DFT results

Formula & System & Functional & Remark & Excess energy over the mean of the next higher and next lower charge states (positive means never the ground state) [eV] \\
\hline
a-InGaZnO$_4$ cooled at a rate of 270 × 10¹² K/s & O vacancy (charge +1; the missing O was bonded to 1 In, 1 Ga and 2 Zn; nearest metals Ga at 1.9 Å, In at 2.2 Å, Zn at 2.4 Å, Zn at 2.6 Å and Ga at 3.4 Å) & DFT-HSE06 & not checked against measurements; a learned potential made the glass & 0.96 \\